DFT results

Calculations on VTaNbC3 [Imm2] with DFT (PBE) yield a formation energy of -0.55 eV atom⁻¹.
With DFT (PBE), we obtain for the barium zirconium oxide(100) surface [I4/mcm] (9.0 Å film) a surface energy σ of 1.08 J/m2.
Calculations on In4PSb3 [Pmm2] with DFT (PBE) yield a computed band-gap energy of 0.00 eV.
With TPSS, we obtain for the rocksalt lead monotelluride(001) surface [Fm-3m] (6.4 Å film) (remark: doubtful: it includes the strain energy of another functional's geometry) a surface energy σ of 0.12 J/m2.